DFT results

CaCrO4 (Cmcm); DFT-r2SCAN; frequency of the strongest IR mode 854 cm-1; intensity of the strongest infrared line 1144 km/mol; summed IR intensity ΣI_IR 3767 km/mol; ω_LO,max 1026 cm-1
BaSrMgBi2 (Cmc21); r2SCAN+rVV10 and r2SCAN; frequency of the strongest IR mode 120 cm-1; intensity of the strongest infrared line 174 km/mol; summed IR intensity ΣI_IR 903 km/mol; ω_LO,max 239 cm-1
Cs3Ga2F9 (P63/mmc); DFT-r2SCAN; frequency of the strongest IR mode 532 cm-1; intensity of the strongest infrared line 886 km/mol; summed IR intensity ΣI_IR 2489 km/mol; ω_LO,max 573 cm-1
Bi6FeNb3O18 (P1); r2SCAN+U and HSE06; frequency of the strongest IR mode 217 cm-1; intensity of the strongest infrared line 3102 km/mol; summed IR intensity ΣI_IR 41583 km/mol; ω_LO,max 875 cm-1
SrSm2Al2O7 (I4/mmm); DFT-r2SCAN; frequency of the strongest IR mode 460 cm-1; intensity of the strongest infrared line 2969 km/mol; summed IR intensity ΣI_IR 9636 km/mol; ω_LO,max 776 cm-1
Cu2C4N2H3SCl (P-1); r2SCAN+rVV10 and r2SCAN; frequency of the strongest IR mode 1387 cm-1; intensity of the strongest infrared line 676 km/mol; summed IR intensity ΣI_IR 1754 km/mol; ω_LO,max 3187 cm-1
Na3ReO5 (P3_121); DFT-r2SCAN; frequency of the strongest IR mode 714 cm-1; intensity of the strongest infrared line 1119 km/mol; summed IR intensity ΣI_IR 4244 km/mol; ω_LO,max 894 cm-1
Mn2FeCr3O8 (R-3m); r2SCAN+U and HSE06; frequency of the strongest IR mode 451 cm-1; intensity of the strongest infrared line 3369 km/mol; summed IR intensity ΣI_IR 9601 km/mol; ω_LO,max 685 cm-1